* Y3Mg2N4Cl (R-3m, #166): r2SCAN meta-GGA ρ 4.65 g/cm3, energy relative to competing phases 19 meV/atom, cohesive energy Ec 5.33 eV atom⁻¹
* Li3Ni5Si2 (R-3m, #166): r2SCAN meta-GGA ρ 5.93 g/cm3, cohesive energy Ec 4.10 eV atom⁻¹, density of states at the Fermi energy 0.349 per eV per atom
* Na2W3Mo3S6 (P-6, #174): r2SCAN meta-GGA ρ 6.52 g/cm3, energy relative to competing phases 105 meV/atom, cohesive energy Ec 5.08 eV atom⁻¹
* ZrNi2S (P63/mmc, #194): DFT (PBE) ρ 7.18 g/cm3, energy relative to competing phases 334 meV/atom, cohesive energy Ec 5.21 eV atom⁻¹, density of states at the Fermi energy 0.08 per eV per atom